Computed values

Compound & Symmetry & System & Functional & Remark & Result \\
\hline
hexagonal RbOsO3 & P6_3/mmc & - & r2SCAN meta-GGA & - & main component V_zz of the EFG tensor at Os -12.6 ×10²¹ V/m²; quadrupole asymmetry parameter for osmium 0.00 \\
rhombohedral ScTaMn4 & R3m & - & r2SCAN meta-GGA & - & bulk modulus divided by modulus of rigidity 0.90 \\
orthorhombic strontium hafnate & Pnma & point defect Nb_{Hf}, under the most favorable growth conditions for the defect & r2SCAN with HSE06 band edges & further charges may be stable & E_form (E_F at midgap) -1.05 eV \\
hexagonal TiFe6Sn6 & P6/mmm & - & r2SCAN + SOC & - & μ_orb of Fe (spins ∥ c) 0.070 μB; orbital moment per Fe atom (M ∥ a) 0.074 μB \\
monoclinic V2Ni6Ru & C2/m & - & r2SCAN + SOC & - & V orbital magnetic moment (spin quantization axis along [−0.07 0 1]) -0.006 μB; Ru orbital magnetic moment (spin quantization axis along [−0.07 0 1]) 0.020 μB; Ru orbital moment for magnetization along the b axis 0.016 μB \\
tetragonal FePt5Cu2 & I4/mmm & - & r2SCAN + SOC & - & magnetic anisotropy energy density -0.16 MJ/m³; MCA energy -0.11 meV per magnetic atom \\
orthorhombic YFe2GaC & Cmcm & - & r2SCAN + SOC & - & Fe orbital moment for magnetization along the b axis 0.067 μB; Ga orbital moment for magnetization along the b axis -0.003 μB; orbital moment per Fe atom (M ∥ a) 0.039 μB; orbital moment per Ga atom (M ∥ a) -0.001 μB \\
tetragonal Rh2PtZn & I-4m2 & - & r2SCAN meta-GGA & - & main component V_zz of the EFG tensor at Pt 4.41 ×10²¹ V/m²; quadrupole asymmetry parameter for platinum 0.00 \\
rhombohedral Li4SrP2 & R-3m & point defect Sr_{i}, under the most favorable growth conditions for the defect & r2SCAN with HSE06 band edges & further charges may be stable & E_form (E_F at midgap) 1.10 eV \\
YbPtIn4 & Cmcm & - & r2SCAN meta-GGA & - & main component V_zz of the EFG tensor at Pt 5.64 ×10²¹ V/m²; quadrupole asymmetry parameter for platinum 0.00 \\
Hf3Pd2AuAl3 & P-62m & 197Au Mössbauer spectrum & r2SCAN meta-GGA & - & quadrupole splitting (QS) at the Au site -1.07 mm/s; main component V_zz of the EFG tensor at Au -10.1 ×10²¹ V/m²; quadrupole asymmetry parameter for gold 0.00 \\
tetragonal Ca2IrPd3Sn4 & P-4m2 & Ir-193 Moessbauer spectrometry & r2SCAN meta-GGA & - & quadrupole splitting (QS) at the Ir site -0.56 mm/s; main component V_zz of the EFG tensor at Ir -3.63 ×10²¹ V/m²; quadrupole asymmetry parameter for iridium 0.00 \\